When Ba2InSbO6 (space group Fm-3m) is calculated with HSE06 hybrid DFT, the E_f is -2.20 eV atom⁻¹.
We ran rSCAN on hexagonal potassium diiodoaurate (space group P63/mmc) (remark: doubtful: it includes the strain energy of another functional's geometry) and found that its E_f is -0.93 eV atom⁻¹.
We ran RPA@r2SCAN on VSn (space group P6/mmm) and found that its E_f is -0.15 eV atom⁻¹.
We ran OFR2 on monoclinic InGaAl2Sb4 (space group C2/m) (remark: doubtful: it includes the strain energy of another functional's geometry) and found that its E_f is 0.01 eV atom⁻¹.
We ran SCAN on CaZn4S5 (space group I-4m2) (remark: doubtful: it includes the strain energy of another functional's geometry) and found that its E_f is -1.15 eV atom⁻¹.
When Al2AsBi (space group I-42d) is calculated with r2SCAN+SOC (remark: doubtful: it includes the strain energy of another functional's geometry), the E_f is -0.26 eV atom⁻¹.
When InGa3P2Sb2 (space group C2) is calculated with r2SCAN meta-GGA, the E_f is -0.32 eV atom⁻¹.
We ran MS-B86bl on orthorhombic AuCu4In3 (space group Pmm2) (remark: doubtful: it includes the strain energy of another functional's geometry) and found that its E_f is 0.07 eV atom⁻¹.